compound & space group & functional & nearest neighbours (Si–Si) [Å] & nearest neighbours (Ta–Ta) [Å] & nearest neighbours (Nb–Si) [Å] & nearest neighbours (Ta–Si) [Å] \\
\hline
Nb₄TaSi₃ & No. 140 & r²SCAN & 2.55 & 2.55 & 2.65 & 2.65 \\